{"formula": "Au2 Ca1 Mg1(11-20) surface", "sg": "R-3m", "case": "4.7 Å film", "xc": "DFT (r2SCAN)", "nearest-neighbor distance averaged over all atoms [Å]": 2.761, "extent of the slab's atomic coordinates along the surface normal [Å]": 2.962, "smallest interatomic separation [Å]": 2.719}
{"formula": "Mo1 Pt1 Se6 Sn1", "sg": "Cm", "xc": "mBEEF", "remark": "doubtful: it includes the strain energy of another functional's geometry", "formation energy per atom [eV per atom]": -0.24}
{"formula": "Ni3In", "sg": "P63/mmc", "case": "Cd substituting for In, 1 in 6", "xc": "r2SCAN+rVV10", "average DOS within approximately ±0.4 eV of the Fermi level [states/eV per atom]": 0.833, "spin polarization near the Fermi level [%]": -46.91, "maximum site-projected spin moment [μB]": 0.355}
{"formula": "Hf3 N1 Zn3", "sg": "Fd-3m", "case": "Zn-site Fe (6-fold site), 1 in 12", "xc": "TM", "average DOS within approximately ±0.4 eV of the Fermi level [states/eV per atom]": 0.623, "spin polarization near the Fermi level [%]": -8.00, "total magnetization of the cell [μB]": 1.13, "maximum site-projected spin moment [μB]": 2.104}
{"formula": "As1 Bi1 Ca4 O1", "sg": "Cmcm", "xc": "DFT (r2SCAN)", "directional harmonic mean hole mass ⟨1/mh*⟩⁻¹ [m0]": 0.274, "ΔE_mix vs. I4/mmm Ca4Bi2O and I4/mmm Ca4As2O [meV atom⁻¹]": 18.87}
{"formula": "In2 La1 Sc2 Y1 Zn2", "sg": "P-4m2", "xc": "PET-OMat-S (machine-learned potential)", "bulk modulus B0 [GPa]": 57}
{"formula": "Co4 Ta1 Ti5(110) surface", "sg": "P4/mmm", "case": "8.3 Å film", "xc": "r2SCAN+rVV10", "remark": "doubtful: it includes the strain energy of another functional's geometry", "surface formation energy [J/m^2]": 2.53}
{"formula": "Hf1 Nb1 Ni2 Si4", "sg": "P4mm", "xc": "hybrid DFT (HSE06)", "remark": "doubtful", "net spin moment [Bohr magnetons per atom]": 0.19}
{"formula": "Ti2W3N5", "sg": "P-6m2", "case": "B substituting for N (site 2 of 3), 1 in 20", "xc": "HISS+SOC", "average DOS within approximately ±0.4 eV of the Fermi level [states/eV per atom]": 0.139}
{"formula": "ordered YbSb2O4Br0.5Cl0.5", "sg": "I4/mmm", "xc": "hybrid DFT (HSE06)", "remark": "4f levels left out", "calculated electronic band gap [eV]": 0.00}
{"formula": "LiBaP", "sg": "P-6m2", "case": "(11-20) surface, 17.5 Å film", "xc": "hybrid DFT (HSE06)", "calculated min. direct gap [eV]": 1.210}
{"formula": "Ir3B2", "sg": "Fdd2", "case": "neutral Ir-on-B antisite, 30-atom cell", "xc": "hybrid DFT (HSE06)", "average DOS within approximately ±0.4 eV of the Fermi level [states/eV per atom]": 0.353}
{"formula": "Be1 Mg1 Po2", "sg": "P-4m2", "xc": "PET-MAD-S 1.6 (machine-learned potential)", "average volume per atom [Å³/atom]": 30.6}
{"formula": "As3 Sb2 Te1 Y6", "sg": "P-1", "case": "neutral Sb-on-As antisite (site 1 of 2), 36-atom cell, from the pure elements", "xc": "r2SCAN+SOC", "remark": "doubtful: it includes the strain energy of another functional's geometry", "E_f [eV]": 1.06}
{"formula": "Pt3 V1", "sg": "Pm-3m", "case": "vanadium-site Sr, 1 in 8", "xc": "PBEsol+DMFT", "max. long-lived d moment (PM state) [μB]": 1.322, "max. instantaneous d moment [μB]": 2.206}
{"formula": "Cu2 Ni1 Sr1(10-10) surface", "sg": "R-3m", "case": "4.7 Å film", "xc": "WC", "work function φ [eV]": 2.69}
{"formula": "Ir1 Sn1 Y1(001) surface", "sg": "Pnma", "case": "15.9 Å film", "xc": "HSE12s", "average DOS within approximately ±0.2 eV of the Fermi level [states/eV per atom]": 0.477}
{"formula": "LaCrCl3F3", "sg": "Fmm2", "xc": "PBEsol+U", "maximum site-projected spin moment [μB]": 2.928}
{"formula": "Cd1 Cl6 K1 Sb1", "sg": "P312", "xc": "DFT-PBEsol", "remark": "without LO-TO splitting", "top zone-centre optical mode [1/cm]": 246}
{"formula": "Ge9C", "sg": "Cm", "case": "neutral Ge vacancy (site 4 of 5), 30-atom cell, Ge-rich", "xc": "DFT-PBEsol", "E_f [eV]": 2.03}
{"formula": "RuNi4Si10", "sg": "C2/m", "case": "Co substituting for Ni (site 2 of 2), 1 in 12", "xc": "hybrid DFT (HSE06)", "average DOS within approximately ±0.4 eV of the Fermi level [states/eV per atom]": 0.171}
{"formula": "As4 Ba3 Si2(001) surface", "sg": "C2/c", "case": "12.9 Å film", "xc": "DFT-PBEsol", "IP [eV]": 3.82}
{"formula": "Al1 B1 N2(100) surface", "sg": "P-4m2", "case": "9.8 Å film", "xc": "PET-OMat-S (machine-learned potential)", "surface formation energy [J/m^2]": 1.79}
{"formula": "Ti1 W2", "sg": "Fd-3m", "case": "neutral vacant W site, 24-atom cell, Ti-rich", "xc": "DFT-PBEsol", "E_f [eV]": 3.19}
{"formula": "Ca1 Cu1 Mg1", "sg": "P31m", "case": "neutral Ca interstitial, 27-atom cell, from the pure elements", "xc": "hybrid DFT (HSE06)", "remark": "doubtful: it includes the strain energy of another functional's geometry", "E_f [eV]": 2.80}
{"formula": "Au2Ag2SnBi", "sg": "I4mm", "case": "neutral Sn-on-Bi antisite, 30-atom cell, from the pure elements", "xc": "DFT (LDA)", "remark": "doubtful: it includes the strain energy of another functional's geometry", "E_f [eV]": -0.18}
{"formula": "SnSi2Ge3", "sg": "Pmm2", "xc": "DFT (r2SCAN)", "unit-cell edge length a [Å]": 4.049, "b-axis lattice constant [Å]": 4.064, "cell length c [Å]": 17.27}
{"formula": "ordered La2Pt3Zn0.5Hg0.5Sn4", "sg": "I-42m", "xc": "SCAN", "average DOS within approximately ±0.4 eV of the Fermi level [states/eV per atom]": 0.374}
{"formula": "CrAl", "case": "(110) film, about 11 Å thick, with Ga for the outermost Al", "xc": "PBEsol+DMFT", "max. long-lived d moment (PM state) [μB]": 3.145, "max. instantaneous d moment [μB]": 3.496}
{"formula": "BaAgZn2", "sg": "R-3m", "case": "neutral Zn-on-Ag antisite, 32-atom cell", "xc": "DFT-PBEsol", "average DOS within approximately ±0.4 eV of the Fermi level [states/eV per atom]": 0.654}
{"formula": "La4Ga3Tl", "sg": "Pmm2", "xc": "GAM", "average DOS within approximately ±0.4 eV of the Fermi level [states/eV per atom]": 1.499}
{"formula": "ScPt2Zn", "sg": "P63/mmc", "case": "neutral Sc interstitial, 32-atom cell", "xc": "optB88-vdW", "average DOS within approximately ±0.4 eV of the Fermi level [states/eV per atom]": 0.411}